Simulation summary

r2SCAN ΔSCF on r2SCAN+rVV10 geometries gives a surface Ru atom (bonded to 9 Ru, and to C and O of the adsorbate; 1.2 Å below the adsorbate-free surface's top heavy atom; one of 3 alike) beside intact adsorbed Co(CO)3(NO) on Ru(0001) slab with an ordered (2×2) overlayer of O adatoms in threefold hcp positions (¼ monolayer) (coverage 0.99 × 10¹⁴ cm⁻²) (remark: its lab check passed, but had no case like this) a Ru 3d5/2 core-level binding energy relative to E_F (calibrated against one experimental peak) of 279.79 eV, a ΔE_B(Ru 3d5/2) relative to the substrate line of -0.20 eV, an initial-state contribution to the Ru 3d5/2 core-level shift relative to the substrate peak of -0.18 eV and a screening component of the substrate-referenced ruthenium 3d5/2 binding-energy shift of -0.02 eV. optB86b-vdW on r2SCAN geometries gives Ti_i diffusion in nickel disilicide (NiSi2) (Fm-3m) (remark: not checked against measurements; a lower path may be missing) a migration barrier in all three dimensions of 4.57 eV and a transition-state solution energy of Ti, highest saddle, vs. elemental bulk Ti of 3.92 eV. HSE06-D3(BJ)//r2SCAN+rVV10 predicts that the reaction O-H* + BCl3 + NH3 → O-BCl2* + NH3·HCl (first ligand exchange) on α-cristobalite SiO2(101) with a single-silanol density of 4.9 nm⁻² (cell area 1.63 nm²) (remark: not checked against measurements) has an energy of co-adsorbing both molecules before reaction, negative if bound of -1.43 eV and a reaction energy from isolated reactants to adsorbed products (before desorption) of -2.34 eV. r2SCAN-D4//ωB97X-D3(BJ) predicts that the gas-phase reaction between WOF4 and HCOOH yielding the addition product W(HCOO)(OH)F4 (remark: not checked against measurements; a species has a lower isomer) has an enthalpy of reaction at 298 K of -5.6 kJ mol⁻¹. r2SCAN+rVV10 predicts that 1L-SnSe in the SnS-type phase (at +4% strain along the armchair axis with the other axis held, in a form that is relaxed from a start with the two planes slid opposite ways, and the metals close together between the chalcogens, on the polar form's lattice) (remark: not checked against measurements) has an E − E_polar of 150.81 meV per 4-atom cell. HSE predicts that oxygen vacancy with incorporated sulfur near the interface between amorphous HfO2 and the amorphous InGaZnO4 beneath it (within non-crystalline HfO2, 0.0 Å from interface no. 1) (remark: one site in one model; includes a wider rearrangement of the stack; a lower structure may be missing; the defect moves or rebonds away from this site; not checked against measurements) has a binding energy E_b referenced to an isolated S atom, positive for a bound state, for the Fermi level at the valence band maximum of amorphous InGaZnO4 of 11.63 eV and a dissociation energy for release of a free S atom, E_F at midgap of a-InGaZnO4 of 6.38 eV. B3LYP-D4/C-PCM predicts that the fourth transition state in the aqueous cleavage of the Ti-O bond of Ti(OH)3-OTi(OH)3 (a cluster model of TiO2) by H3PO4 (1 further explicit water, etchant at 1 mol/L, a path on which the metal first binds the new group; at this point: Ti-O breaks) has a distance between the central Ti and the leaving O of 2.753 Å and a magnitude of the imaginary frequency ν‡ of 74 cm-1. r²SCAN predicts that O interstitial at the C-core 30° basal Shockley partial dislocation in silicon carbide (SiC) (P63mc) (4H polytype, Burgers vector 1/3⟨1-100⟩, line along ⟨11-20⟩, glide plane (0001), core structure: glide set, with its core atoms paired along the line, one defect per 12.3 Å of line) has a distance between oxygen and its closest atom in the bulk, charge 0 of 1.41 Å, a net charge on the oxygen atom from Löwdin population analysis, for the bulk defect with total charge 0 of -0.57 e and a relaxation volume Ω_rel in the bulk for charge state 0 of 10.0 Å³. LC-ωPBE-D3(BJ)/SMD//B3LYP-D4 predicts that the Si-H cleavage reaction between the F⁻ anion and silicon in aqueous media (cluster model: SiH(SiH3)(OH)-H) (plus 3 explicit H2O, etchant conc. 1 M, proceeding associatively) (remark: this method missed its lab check; the change with temperature is unreliable) has a log10 of the pseudo-first-order Eyring rate constant per bond in s⁻¹ at 80 °C and 1 mol/L etchant of -2.4. BEEF-vdW on rescaled rev-vdW-DF2 geometries gives a single substitutional Sc impurity in the surface plane of Rh(110) (remark: the same calculation in rev-vdW-DF2 missed its lab check on pure metals) a substitutional energy of Sc at the Rh site (μ_Sc and μ_Rh from the pure solids) of -2.83 eV. rev-vdW-DF2 gives an ordered monolayer of the phosphonic acid C10H6F17O3P (R-PO(OH)2 → RPO3H* + H*, R = 1H,1H,2H,2H-perfluorodecyl, H* on a surface anion) on bare (10-10) surface of GaN (2-molecule cell, 2.43 molecules/nm²) (remark: protons moved, so the layer isn't quite the equation's product) a number of gauche defects in the tails of 1 per cell, an average number of molecule–surface bonds of 2 per molecule and an avg. bond length, adsorbate O to substrate Ga of 1.85 Å. DD-RSH-CAM gives a carbon-on-aluminum substitution in rhombohedral aluminum fluoride (remark: a further charge may be stable; this method missed its lab check) a lowest stable charge state of -5 e.